Calculated properties

Formula	Symmetry	Functional	Work function Φ [eV]
AlBiTa6(111) slab	No. 210	r²SCAN	3.83